- ScMgIn (P63/mmc), (10-12) surface: r²SCAN work function 3.87 eV